| compound | space group | system | method | remark | result |
|---|---|---|---|---|---|
| MgSiTeO6 | P-31c | - | hybrid DFT (HSE06) | - | volume 10.2 Å³ per atom |
| Sc2GeSe(10-17) surface | R-3m | - | DFT (r2SCAN) | - | surface energy 0.92 J/m² |
| Ca2LuNbO6 | P21/c | - | hybrid DFT (HSE06) | - | calculated band gap 5.01 eV |
| ZrMg4N4(110) surface | P-1 | - | DFT (r2SCAN) | may be polar | surface energy 1.50 J/m² |
| NaScS2O8 | C2/m | - | G0W0 from r²SCAN | - | calculated band gap by G0W0 8.16 eV |
| PbAs2O6 | P-31m | - | hybrid DFT (HSE06) | - | calculated least direct gap 4.24 eV; calculated band gap with spin-orbit coupling 3.67 eV |
| Ti2GeSi | P21/m | isolated Mn solute atom | DFT-PBEsol | - | heat of solution of Mn on Ti's site 0.69 eV; heat of solution of Mn on Ti's site at saturation 1.45 eV; change of volume by one atom of Mn on Ti's site -3.2 Å³ |
| K2Zn5As4 | Cmcm | (010) surface | DFT (r2SCAN) | perhaps lowered by a distortion | surface energy 0.49 J/m² |
| AlCo6Sc12 | Im-3 | - | DFT (r2SCAN) | - | formation energy -0.19 eV per atom |
| MoCrLaCaO6(010) surface | Pc | - | PET-MAD | - | adsorption energy of whole CH4 by a learned potential, which relaxed the structures -0.37 eV |
| ZnMg2SeS2 | Cmc21 | Mg interstitial (Mg_i) | the study of a defect in DD-RSH-CAM (with r²SCAN's lattice and size correction) | - | defect's donor level by DD-RSH-CAM, below the conduction-band bottom 1.10 eV; defect's acceptor level by DD-RSH-CAM, above the valence-band top 4.21 eV; defect's deepest level by DD-RSH-CAM, from the nearer band edge 1.10 eV |
| Sc8ZrN6 | R-3 | interstitial O | DFT (r2SCAN) | - | binding energy of one added O atom 6.83 eV; volume that one added O atom takes up -5.3 Å³; change of the cell's net moment with one O atom added 0.00 μB |
| W4Gd2O15 | P21/c | Cu interstitial (Cu_i) | DFT (r2SCAN) | - | binding energy of one added Cu atom -2.23 eV; volume that one added Cu atom takes up 2.0 Å³; change of the cell's net moment with one Cu atom added 1 μB |
| SnSc4S2 | I41/amd | - | r²SCAN+rVV10 | - | bulk modulus 85 GPa |
| InSbSe3 | Pnma | Si at the In position (Si_In) | a hydrogen-like model (on r²SCAN's band mass) | a hydrogen-like estimate | defect's donor level, below the conduction-band bottom 0.01 eV; defect's deepest level, from the nearer band edge 0.01 eV |
| InIr(11-1) surface | C2/m | - | DFT (r2SCAN) | - | surface energy 1.37 J/m² |